First-principles data

| compound | method | remark | n-type Schottky barrier [eV] | p-type Schottky barrier [eV] |
|---|---|---|---|---|
| P21/c Pd7Se2(001) on Fd-3m MgAl2O4(110) | r2SCAN+rVV10 with HSE06 band edges | this method failed a lab check: a barrier's change between two metals on one substrate | 3.71 | 3.56 |
| Fm-3m Ag(100) on P42/mnm MgTa2O6(100) | r2SCAN+rVV10 with HSE06 band edges | this method failed a lab check: a barrier's change between two metals on one substrate | 0.276 | 4.17 |
| tetragonal MoO2 (100)/tetragonal CuInS2 (103) Schottky contact | r2SCAN+rVV10 with HSE06 band edges | this method failed a lab check: a barrier's change between two metals on one substrate | 0.560 | 0.628 |
| hexagonal V2AlC (10-10)/rhombohedral CaGa2As2 (11-20) Schottky contact | r2SCAN+rVV10 with HSE06 band edges | this method failed a lab check: a barrier's change between two metals on one substrate | 0.882 | -0.479 |
| hexagonal Mg (10-10)/orthorhombic GdAlO3 (100) Schottky contact, fit 2 | r2SCAN+rVV10 with HSE06 band edges | this method failed a lab check: a barrier's change between two metals on one substrate; 4f levels left out | 2.02 | 4.82 |
| hexagonal MoC (11-20)/triclinic HfZrO4 (101) [baddeleyite (-101)] Schottky contact, fit 2 | r2SCAN+rVV10 with HSE06 band edges | this method failed a lab check: a barrier's change between two metals on one substrate | 2.16 | 3.21 |
| P-31m Ta2N(11-2-1) on F-43m ZnTe(110) | r2SCAN+rVV10 with HSE06 band edges | this method failed a lab check: a barrier's change between two metals on one substrate | 0.910 | 1.12 |
| Imm2 Cu2SnTe3(010) on R-3m CaCN2(01-12) | r2SCAN+rVV10 with HSE06 band edges | this method failed a lab check: a barrier's change between two metals on one substrate | 3.53 | 1.32 |